When O$_4$RuV (Cmmm) (+2.4% uniaxial deformation along [001], cell otherwise fixed) is calculated with DFT-PBE, the Fermi-level density of states is 0.731 states/eV per atom, the E(ε) − E(0) is 5.961 meV atom⁻¹ and the uniaxial normal stress (compression negative) is 7.578 GPa.
When Al$_4$Ni$_2$TaTi (Pmm2) ([001], [010] shear strain component = +1.5%) is calculated with DFT-PBEsol, the Fermi-level density of states is 0.658 states/eV per atom, the E(ε) − E(0) is 0.250 meV atom⁻¹ and the σ$_{shear}$ is 0.379 GPa.
When Al$_2$NiRu (P4/mmm) is calculated with DFT (LDA), the Fermi-level density of states is 0.340 states/eV per atom and the Fermi velocity averaged over the Fermi surface is 5.485 10⁵ m/s.
We ran DFT-PBEsol on fluorite-type cobalt disilicide and found that its Fermi-level density of states is 0.343 states/eV per atom and its Fermi velocity averaged over the Fermi surface is 7.535 10⁵ m/s.
We ran DFT-PBEsol on Ga$_2$NiZn (P$\bar{3}$m1) (under an applied pressure of 4 GPa) and found that its Fermi-level density of states is 0.475 states/eV per atom and its Fermi velocity averaged over the Fermi surface is 8.297 10⁵ m/s.
We ran DFT (r2SCAN) on Ge$_2$NiPd (P4mm) and found that its Fermi-level density of states is 0.275 states/eV per atom and its Fermi velocity averaged over the Fermi surface is 7.083 10⁵ m/s.
When an atomically thin sheet of CuI$_6$Zn$_2$ is calculated with DFT-PBE (remark: doubtful), the Fermi-level density of states is 0.359 states/eV per atom, the spin polarization ratio near the Fermi energy is -2.00 % and the largest on-site spin moment is 0.146 μB.
When ζ′-Ag$_2$Ga is calculated with DFT-PBEsol (remark: doubtful), the Fermi-level density of states is 0.351 states/eV per atom.
We ran WC on CaFeO$_2$ (P4/mmm) and found that its Fermi-level density of states is 0.471 states/eV per atom, its Fermi velocity averaged over the Fermi surface is 3.494 10⁵ m/s, its spin polarization ratio near the Fermi energy is -63.95 % and its largest on-site spin moment is 2.802 μB.
When AuBi$_4$ (P4/nbm) (with the lattice vectors of PtBi$_4$) is calculated with DFT-PBE, the Fermi-level density of states is 0.528 states/eV per atom.
When Ag$_3$Li (P6$_3$/mmc) ((0001) in-plane biaxial strain of +2%) is calculated with DFT-PBE, the Fermi-level density of states is 0.300 states/eV per atom, the E(ε) − E(0) is 5.862 meV atom⁻¹ and the mean in-plane stress (negative in compression) is 2.323 GPa.
We ran DFT-PBEsol on VNiZn (Imm2) and found that its Fermi-level density of states is 0.841 states/eV per atom and its Fermi velocity averaged over the Fermi surface is 2.275 10⁵ m/s.
We ran AM05 on Ge$_3$Pt$_4$Si (R3) (with the lattice vectors of Ni$_4$SiGe$_3$) and found that its Fermi-level density of states is 0.250 states/eV per atom.
We ran DFT (LDA) on AuS$_2$Sb (C2/m) (under an applied pressure of 0.5 GPa) and found that its Fermi-level density of states is 0.233 states/eV per atom and its Fermi velocity averaged over the Fermi surface is 8.299 10⁵ m/s.
When As$_4$CsFe$_4$Rb (Cmmm) ((100) in-plane biaxial strain of -2.4%) is calculated with DFT (LDA), the Fermi-level density of states is 0.909 states/eV per atom, the spin polarization ratio near the Fermi energy is -72.54 % and the largest on-site spin moment is 1.001 μB.
We ran AM05 on W3Ru3AlSi2 (P-62m) and found that its Fermi-level density of states is 0.693 states/eV per atom.
When NiAs-type BiRh is calculated with DFT (r2SCAN), the Fermi-level density of states is 0.573 states/eV per atom and the Fermi velocity averaged over the Fermi surface is 6.905 10⁵ m/s.
We ran LAK on IrPd$_3$ (P$\bar{6}$m2) and found that its Fermi-level density of states is 1.669 states/eV per atom.
When AsGaSe$_2$Te (R3m) is calculated with PBE+D3, the Fermi-level density of states is 0.073 states/eV per atom.
We ran DFT (r2SCAN) on BaSrNb2O6 (P4/mmm) (-2.25% biaxial strain in the (001) plane) and found that its Fermi-level density of states is 0.255 states/eV per atom.
We ran DFT (r2SCAN) on BN$_2$Ni (P$\bar{6}$m2) and found that its Fermi-level density of states is 0.386 states/eV per atom.
When CrO$_6$W (P4/mmm) (under an applied pressure of 3 GPa) is calculated with DFT-PBEsol (remark: doubtful), the Fermi-level density of states is 0.579 states/eV per atom.
We ran DFT (LDA) on GeTa (P6$_3$/mmc) (remark: doubtful) and found that its Fermi-level density of states is 0.833 states/eV per atom and its Fermi velocity averaged over the Fermi surface is 3.897 10⁵ m/s.
We ran DFT-PBE on HfNiSi$_4$Ti$_2$ (Pm) and found that its Fermi-level density of states is 0.573 states/eV per atom.
When MoSSe$_3$V (P3m1) is calculated with r²SCAN+rVV10, the Fermi-level density of states is 0.071 states/eV per atom, the spin polarization ratio near the Fermi energy is -42.60 % and the largest on-site spin moment is 0.972 μB.
We ran DFT-PBEsol on LaTiO3 (P3m1) and found that its Fermi-level density of states is 0.512 states/eV per atom and its spin polarization ratio near the Fermi energy is 97.31 %.
When Ge$_2$TiZr (Amm2) (with the lattice vectors of TiTaGe$_2$) is calculated with DFT-PBE, the Fermi-level density of states is 0.874 states/eV per atom and the Fermi velocity averaged over the Fermi surface is 3.597 10⁵ m/s.
When CSi$_3$ (P$\bar{4}$m2) (under an applied pressure of 6 GPa) is calculated with DFT (LDA), the Fermi-level density of states is 0.140 states/eV per atom.
When GeSe (P63/mmc) is calculated with rev-vdW-DF2, the Fermi-level density of states is 0.142 states/eV per atom and the E − E$_{rocksalt}$ is 73.04 meV atom⁻¹.
When BePr3PSe4 (P-43m, no. 215) (at 3 GPa) is calculated with DFT-PBEsol, the Fermi-level density of states is 2.897 states/eV per atom, the spin polarization ratio near the Fermi energy is 100 % and the largest on-site spin moment is 1.928 μB.
We ran DFT-PBEsol on SiSn (Fm-3m) and found that its Fermi-level density of states is 0.524 states/eV per atom and its Fermi velocity averaged over the Fermi surface is 12.94 10⁵ m/s.
We ran DFT (r2SCAN) on NbO$_6$PbRu$_2$ (P4/mmm) and found that its Fermi-level density of states is 0.542 states/eV per atom, its spin polarization ratio near the Fermi energy is -90.93 % and its largest on-site spin moment is 0.862 μB.